Task: estimate the HSE06 result for a fluorine–scandium defect pair (F_O–Sc_Mg) in B1 magnesia (charge 0, spin 1, about Cs symmetry, nucleus: O with 5 Mg at 2.05 to 2.11 Å and 1 Sc at 2.26 Å, 2.26 Å from the atom with the most spin) (remark: the ground state is unsure).
Answer: ¹⁷O A_iso -7.24 MHz, anisotropic ¹⁷O hyperfine coupling constant b (A∥ = a + 2b) -0.96 MHz, ¹⁷O quadrupolar coupling constant CQ -0.39 MHz, η 0.17, site spin magnetisation (Voronoi-cell integration) 0.032 electrons and l = 0 projected spin population in the atom's PAW sphere 0.001 electrons

Task: estimate the r²SCAN+rVV10 result for a neutral O atom on As's site in AlAs(110) surface without adsorbates (1.36 nm² cell) (remark: includes a rearrangement of the surface; the dopant has lost some of that site's bonds).
Answer: mean O–host bond distance with O in the 2nd atomic layer 1.88 Å and mean O–host bond length with O two atomic layers below the topmost layer 1.90 Å

Q: What does rev-vdW-DF2 give for the cleavage of the N,N'-dimethylacetamidinate ligand from CoO(Me-amd) adsorbed on Co(0001) (both fragments remaining adsorbed) (Me-amd: N,N'-dimethylacetamidinate) (remark: this method missed its lab check; the saddle has no imaginary mode on a rigid slab)?
A: The reaction barrier measured from the adsorbed reactant is 0.74 eV.

Q: What does optB86b-vdW on r²SCAN geometries give for interstitial vanadium in iridium dioxide (P42/mnm, tetragonal) (remark: not checked against measurements)?
A: The heat of solution of V from bulk vanadium is -0.08 eV.

Q: What does PBEsol ΔSCF on r²SCAN+rVV10 geometries give for a C atom (in C5HF6O2; bonded to 3 F and C; C-F 1.32 to 1.39 Å, C-C 1.55 Å) of reacted hexafluoroacetylacetone (enol) (split into C5HF6O2 (on Hf) and H (on O)) on monoclinic HfO2(001) after fluorination, with 7.6 F atoms/nm² in bridge sites (coverage 0.95 per nm²) (remark: not checked against measurements; one of several forms of this termination; the surface is metastable, as it has a lower form; other products may be lower; less sure, as electrons probably drifted into a level that the hole pulls down)?
A: The C 1s core-electron binding energy shift (ΔCEBE) relative to isolated Hhfac (C attached to 3 F and C, bonds to non-H atoms of 1.34, 1.34, 1.34 and 1.52 Å) is -0.74 eV.

Task: estimate the HSE06 on r²SCAN+rVV10 geometries result for the antipolar Pbca phase of ZrO2 with Ga substituted on 12.5% of the cation sites and 3.12% of the O sites vacant for charge compensation (clamped to the polar phase's (001) plane at 0% biaxial strain, in its own lowest orientation, one quasi-random Zr28Ga4O62 cell) (remark: not checked against measurements; the polar phase is strongly distorted).
Answer: offset of the highest occupied level from that of the polar Pca2_1 film, aligned at the anions 0.00 eV and CBO with respect to the polar Pca21 film, aligned at the anions -0.15 eV

Q: What does r²SCAN+rVV10 give for the ligand transfer O* + CCl4 → O-CCl3* + Cl*, which hands Cl to a top Ti atom (originally bonded to 5 O) on bare anatase TiO2(101) (1.55 nm² cell) (remark: not checked against measurements)?
A: The pre-reaction adsorption energy, negative for a bound state is -0.60 eV and the reaction energy with the separated reactants as the zero of energy is -1.72 eV.

Task: estimate the rev-vdW-DF2//r²SCAN+rVV10 result for the reaction Ge-H* + Zr(NMe2)4 → Ge-Zr(NMe2)3* + HNMe2 (ligand exchange on a hydrogen-ended surface) on 2×1-reconstructed Ge(100) with each dimer atom terminated by one H (1.28 nm² cell) (remark: not checked against measurements).
Answer: activation energy from the adsorbed state 0.17 eV, ΔE‡ measured from the infinitely separated reactants -0.44 eV, Eb,rev referenced to the adsorbed products 0.53 eV and overall activation energy, largest rise from any state to a later one, with desorption included 0.44 eV